Computed values

| crystal | symmetry | functional | result |
|---|---|---|---|
| monoclinic Ir₃Te₄Se₂ | C2/m, no. 12 | r²SCAN | electrons per atom (filled shells, Ir 5d) 7.9; band centre from the Fermi level (filled shells, Ir 5d) -3.30 eV; electrons per atom (filled shells, Te 5s) 1.8; band centre from the Fermi level (filled shells, Te 5s) -12.33 eV; electrons per atom (filled shells, Te 5p) 4.0; band centre from the Fermi level (filled shells, Te 5p) -4.26 eV |
| monoclinic K₄ScNp₃O₁₂ | C2/m, no. 12 | r2SCAN+U | electrons per atom (filled shells, Np 5f) 3.6; band centre from the valence band top (filled shells, Np 5f) -2.12 eV; electrons per atom (filled shells, O 2p) 4.7; band centre from the valence band top (filled shells, O 2p) -2.85 eV |
| cubic Sr₃Fe₂Ge₃O₁₂ | Ia3̄d, no. 230 | r2SCAN+U | electrons per atom (filled shells, Fe 3d) 5.6; band centre from the valence band top (filled shells, Fe 3d) -5.46 eV; electrons per atom (filled shells, Ge 4s) 0.5; band centre from the valence band top (filled shells, Ge 4s) -6.87 eV; electrons per atom (filled shells, Ge 4p) 1.0; band centre from the valence band top (filled shells, Ge 4p) -3.67 eV |
| tetragonal Y₂Ir₄Ge₃Si | P4̄m2, no. 115 | r²SCAN | electrons per atom (filled shells, Ge 4p) 2.8; band centre from the Fermi level (filled shells, Ge 4p) -4.29 eV; electrons per atom (filled shells, Si 3p) 2.7; band centre from the Fermi level (filled shells, Si 3p) -4.14 eV |
| monoclinic K₃CeP₂S₈ | P2₁/c, no. 14 | r2SCAN+rVV10 | electrons per atom (filled shells, S 3p) 4.7; band centre from the valence band top (filled shells, S 3p) -3.14 eV |
| trigonal HfCo₃Al₂ | P3̄m1, no. 164 | r²SCAN | electrons per atom (filled shells, Hf 5d) 3.3; band centre from the Fermi level (filled shells, Hf 5d) -3.01 eV; electrons per atom (filled shells, Co 3d) 7.9; band centre from the Fermi level (filled shells, Co 3d) -2.13 eV; electrons per atom (filled shells, Al 3p) 2.4; band centre from the Fermi level (filled shells, Al 3p) -3.77 eV |
| triclinic C₁₂H₁₃NO₅ | P1̄, no. 2 | r2SCAN+rVV10 | electrons per atom (filled shells, C 2p) 2.7; band centre from the valence band top (filled shells, C 2p) -5.01 eV; electrons per atom (filled shells, H 1s) 0.6; band centre from the valence band top (filled shells, H 1s) -5.83 eV; electrons per atom (filled shells, O 2p) 4.6; band centre from the valence band top (filled shells, O 2p) -3.76 eV |
| orthorhombic MnInGaO₄ | Imma, no. 74 | r2SCAN+U | electrons per atom (filled shells, Mn 3d) 5.2; band centre from the valence band top (filled shells, Mn 3d) -2.70 eV; electrons per atom (filled shells, In 5s) 0.5; band centre from the valence band top (filled shells, In 5s) -6.63 eV; electrons per atom (filled shells, In 5p) 0.7; band centre from the valence band top (filled shells, In 5p) -5.02 eV |
| monoclinic K₂Ce₂PuS₆ | C2/m, no. 12 | r2SCAN+rVV10 | electrons per atom (filled shells, K 3p) 6.0; band centre from the Fermi level (filled shells, K 3p) -13.85 eV; electrons per atom (filled shells, Ce 5d) 1.9; electrons per atom (filled shells, Ce 4f) 1.1; band centre from the Fermi level (filled shells, Ce 4f) -0.79 eV; electrons per atom (filled shells, Pu 6d) 2.0 |
| monoclinic SnOF₂ | P2₁, no. 4 | r²SCAN | electrons per atom (filled shells, Sn 5s) 0.6; band centre from the valence band top (filled shells, Sn 5s) -6.81 eV; electrons per atom (filled shells, Sn 5p) 0.8; band centre from the valence band top (filled shells, Sn 5p) -4.21 eV; electrons per atom (filled shells, O 2p) 5.0; band centre from the valence band top (filled shells, O 2p) -1.64 eV |
| monoclinic Ca₂ScWO₆ | P2₁/c, no. 14 | r2SCAN+U | electrons per atom (filled shells, Sc 3d) 1.2; band centre from the valence band top (filled shells, Sc 3d) -4.92 eV; electrons per atom (filled shells, W 5d) 3.2; band centre from the valence band top (filled shells, W 5d) -5.60 eV; electrons per atom (filled shells, O 2p) 5.1; band centre from the valence band top (filled shells, O 2p) -4.43 eV |
| monoclinic K₂CePaSe₄ | P2/m, no. 10 | r2SCAN+rVV10 | electrons per atom (filled shells, K 3p) 6.0; band centre from the Fermi level (filled shells, K 3p) -15.37 eV; electrons per atom (filled shells, Ce 5d) 1.8; electrons per atom (filled shells, Ce 4f) 1.3; band centre from the Fermi level (filled shells, Ce 4f) -0.90 eV; electrons per atom (filled shells, Pa 6d) 2.3 |
| monoclinic Au₈In₂Si | Cm, no. 8 | r²SCAN | electrons per atom (filled shells, Si 3p) 2.9; band centre from the Fermi level (filled shells, Si 3p) -4.63 eV |
| hexagonal HfTiSbAs | P6₃mc, no. 186 | r²SCAN | electrons per atom (filled shells, Hf 5d) 3.2; band centre from the Fermi level (filled shells, Hf 5d) -3.03 eV; electrons per atom (filled shells, Ti 3d) 3.0; band centre from the Fermi level (filled shells, Ti 3d) -2.18 eV; electrons per atom (filled shells, Sb 5s) 1.5; band centre from the Fermi level (filled shells, Sb 5s) -9.94 eV |
| orthorhombic NaMnAsO₄ | Pnma, no. 62 | r2SCAN+U | electrons per atom (filled shells, O 2p) 5.1; band centre from the valence band top (filled shells, O 2p) -3.57 eV |
| monoclinic Ba₅Bi₂P | C2/c, no. 15 | r2SCAN+rVV10 | electrons per atom (filled shells, Ba 5p) 6.0; band centre from the Fermi level (filled shells, Ba 5p) -14.28 eV; electrons per atom (filled shells, Bi 6s) 1.8; band centre from the Fermi level (filled shells, Bi 6s) -10.28 eV; electrons per atom (filled shells, Bi 6p) 4.9; band centre from the Fermi level (filled shells, Bi 6p) -1.81 eV |
| ScTaRu2 | P4/mmm | r²SCAN | electrons per atom (filled shells, Sc 3d) 1.8; band centre from the Fermi level (filled shells, Sc 3d) -2.52 eV; electrons per atom (filled shells, Ta 5d) 3.7; band centre from the Fermi level (filled shells, Ta 5d) -3.57 eV; electrons per atom (filled shells, Ru 4d) 7.4; band centre from the Fermi level (filled shells, Ru 4d) -2.98 eV |
| Rb3Au3Sb2 | R-3m | r2SCAN+rVV10 | electrons per atom (filled shells, Sb 5p) 4.2; band centre from the valence band top (filled shells, Sb 5p) -1.69 eV |
| rhombohedral TaV₃Se₈ | R3̄m, no. 166 | r2SCAN+rVV10 | electrons per atom (filled shells, Ta 5d) 3.7; electrons per atom (filled shells, V 3d) 3.7; band centre from the Fermi level (filled shells, V 3d) -2.31 eV; electrons per atom (filled shells, Se 4p) 4.4; band centre from the Fermi level (filled shells, Se 4p) -3.23 eV |
| hexagonal Ta₄SnB₃ | P6₃/mmc, no. 194 | r²SCAN | electrons per atom (filled shells, B 2p) 2.5; band centre from the Fermi level (filled shells, B 2p) -3.39 eV |
| monoclinic C₁₀H₁₀O₂S₂ | C2/c, no. 15 | r2SCAN+rVV10 | electrons per atom (filled shells, S 3p) 3.7; band centre from the valence band top (filled shells, S 3p) -3.45 eV |
| orthorhombic Hf₃Zr₃Co₄ | Amm2, no. 38 | r²SCAN | electrons per atom (filled shells, Hf 5d) 3.1; band centre from the Fermi level (filled shells, Hf 5d) -1.92 eV; electrons per atom (filled shells, Zr 4d) 3.2; band centre from the Fermi level (filled shells, Zr 4d) -2.04 eV; electrons per atom (filled shells, Co 3d) 7.9; band centre from the Fermi level (filled shells, Co 3d) -1.95 eV |
| orthorhombic Ni₄Cu₃Sn | Pmma, no. 51 | r²SCAN | electrons per atom (filled shells, Sn 5p) 3.2; band centre from the Fermi level (filled shells, Sn 5p) -4.52 eV |
| SrZnPuO5 | C2/c | r2SCAN+U | electrons per atom (filled shells, O 2p) 4.8; band centre from the valence band top (filled shells, O 2p) -2.49 eV |
| SrCaSiS4 | Ama2 | r²SCAN | electrons per atom (filled shells, Si 3p) 2.2; electrons per atom (filled shells, S 3p) 5.0; band centre from the valence band top (filled shells, S 3p) -1.66 eV |
| orthorhombic AuSb | Cmcm, no. 63 | r2SCAN+rVV10 | electrons per atom (filled shells, Au 5d) 9.6; band centre from the Fermi level (filled shells, Au 5d) -4.99 eV; electrons per atom (filled shells, Sb 5s) 1.9; band centre from the Fermi level (filled shells, Sb 5s) -9.20 eV; electrons per atom (filled shells, Sb 5p) 3.3; band centre from the Fermi level (filled shells, Sb 5p) -3.31 eV |
| monoclinic Ba₅Pt₂ | C2/c, no. 15 | r²SCAN | electrons per atom (filled shells, Ba 5p) 6.0; band centre from the Fermi level (filled shells, Ba 5p) -14.35 eV; electrons per atom (filled shells, Pt 5d) 9.5; band centre from the Fermi level (filled shells, Pt 5d) -2.85 eV |
| tetragonal Ca₂TiRh₄As₃ | P4̄m2, no. 115 | r²SCAN | electrons per atom (filled shells, Ti 3d) 2.8; band centre from the Fermi level (filled shells, Ti 3d) -2.28 eV; electrons per atom (filled shells, Rh 4d) 8.4; band centre from the Fermi level (filled shells, Rh 4d) -2.94 eV; electrons per atom (filled shells, As 4s) 1.6; band centre from the Fermi level (filled shells, As 4s) -12.13 eV |
| Ba8PtAu4 | R-3m | r²SCAN | electrons per atom (filled shells, Ba 5p) 6.0; band centre from the Fermi level (filled shells, Ba 5p) -14.44 eV; electrons per atom (filled shells, Pt 5d) 9.6; band centre from the Fermi level (filled shells, Pt 5d) -2.84 eV; electrons per atom (filled shells, Au 5d) 9.8; band centre from the Fermi level (filled shells, Au 5d) -4.86 eV |
| Ba2Ir4In13 | Cmc21 | r²SCAN | electrons per atom (filled shells, In 5p) 2.1; band centre from the Fermi level (filled shells, In 5p) -3.31 eV |
| Hf2CoB2 | Cmmm | r²SCAN | electrons per atom (filled shells, Hf 5d) 3.0; band centre from the Fermi level (filled shells, Hf 5d) -2.67 eV; electrons per atom (filled shells, Co 3d) 7.7; band centre from the Fermi level (filled shells, Co 3d) -2.24 eV; electrons per atom (filled shells, B 2p) 2.6; band centre from the Fermi level (filled shells, B 2p) -3.78 eV |
| orthorhombic La₂Cu₃Si | Fmmm, no. 69 | r²SCAN | electrons per atom (filled shells, Si 3p) 3.3; band centre from the Fermi level (filled shells, Si 3p) -2.23 eV |